Calculated properties

MgVSi2O6 (C2/c, #15), neutral oxygen vacancy by r²SCAN => energy to create a vacancy of the most electronegative constituent 5.83 eV, net magnetic moment of the vacancy supercell relative to the pristine supercell 0.00 Bohr magnetons
ZrTi5C3 (C2/m), neutral C vacancy by r²SCAN => energy to create a vacancy of the most electronegative constituent 2.31 eV, net magnetic moment of the vacancy supercell relative to the pristine supercell 0.00 Bohr magnetons
Ti5Ge4 (Pnma, #62), neutral germanium vacancy by r²SCAN => energy to create a vacancy of the most electronegative constituent 2.80 eV, net magnetic moment of the vacancy supercell relative to the pristine supercell 0.00 Bohr magnetons
Mg5Rh3 (I4/mmm, #139), neutral rhodium vacancy by r²SCAN => energy to create a vacancy of the most electronegative constituent 1.52 eV, net magnetic moment of the vacancy supercell relative to the pristine supercell 0.00 Bohr magnetons